Computed values

GaScO₃ [R3̄] by DFT (PBEsol) → ΔHf -2.75 eV per atom
MgSnO3 [R32] by PBE+D3 (remark: doubtful: it includes the strain energy of another functional's geometry) → ΔHf -2.22 eV per atom
TiMo₃Al₂C₂ [P3m1] by MACE-MPA-0 (machine-learned potential) → ΔHf -0.36 eV per atom
BaSrPb₂O₆ [P4/mmm] by SCAN (remark: doubtful: it includes the strain energy of another functional's geometry) → ΔHf -1.86 eV per atom
Mg₂ZnO₃ [P3̄m1] by SevenNet-0 (machine-learned potential) → ΔHf -2.27 eV per atom
YNi₂Al₃ [P6/mmm] by DFT-LDA (remark: doubtful: it includes the strain energy of another functional's geometry) → ΔHf -0.69 eV per atom
KScHf2O6 [Amm2] by r2SCAN meta-GGA (remark: doubtful) → ΔHf -3.36 eV per atom
TaReMoP₃ [Amm2] by optB88-vdW → ΔHf -0.53 eV per atom
Co2ZrSi6 [P-3m1] by DFT (PBEsol) (remark: doubtful: it includes the strain energy of another functional's geometry) → ΔHf -0.53 eV per atom
Hf2ZrGeO8 [R3m] by r2SCAN meta-GGA → ΔHf -3.02 eV per atom
B4Sb3P [P-43m] by r2SCAN meta-GGA → ΔHf 0.21 eV per atom
SnGeSi₂O₈ [Pm] by DFT (PBEsol) (remark: doubtful: it includes the strain energy of another functional's geometry) → ΔHf -2.15 eV per atom
Sc₃Fe₂₀B₆ [Fm3̄m] by DFT (PBE) → ΔHf -0.27 eV per atom
TiTaVSi₆ [P2] by DFT-LDA (remark: doubtful: it includes the strain energy of another functional's geometry) → ΔHf -0.61 eV per atom
Pb₂ScTaO₆ [Amm2] by SevenNet-0 (machine-learned potential) → ΔHf -2.39 eV per atom
In₅GaAl₂P₆Sb₂ [Pm] by WC (remark: doubtful: it includes the strain energy of another functional's geometry) → ΔHf -0.21 eV per atom
InI [Cmcm] by r2SCAN meta-GGA → ΔHf -0.66 eV per atom [experiment: formation enthalpy = -116.4 kJ/mol (298 K)]
Pb₂In₂O₅ [Ima2] by SevenNet-0+D3(BJ) (machine-learned potential) → ΔHf -1.36 eV per atom
Nb6Ni16Ge7 [Fm-3m] by DFT (PBE) → ΔHf -0.37 eV per atom
GeSi₃O₈ [P3m1] by DFT-LDA → ΔHf -2.78 eV per atom
AuBiAsBr [R3m] by SevenNet-0+D3(BJ) (machine-learned potential) → ΔHf -0.03 eV per atom
PdSe [P4₂/m] by DFT (PBE) → ΔHf -0.33 eV per atom
CuFeNi₄O₈ [F4̄3m] by PBE+U → ΔHf -1.16 eV per atom
PbBi2Nb2O9 [I4/mmm] by MACE-MPA-0+D3(BJ) (machine-learned potential) → ΔHf -2.11 eV per atom